DFT (r2SCAN) run on wurtzite gallium nitride [#186], complex formed by interstitial Ga and a substitutional P impurity at the N site, charge +3, Cs symmetry, local vibrational mode: the 2nd highest of 3, in a phonon gap finished: tilt of the defect P atom's oscillation direction away from the c-axis = 24 degrees
DFT (r2SCAN) run on hexagonal lanthanum oxide [#164], complex formed by a H interstitial and a substitutional Si impurity at the La site, charge 0, Cs symmetry, local vibrational mode: the 7th highest of 7, shared by the defect's H and Si finished: tilt of the defect Si atom's oscillation direction away from the c-axis = 12 degrees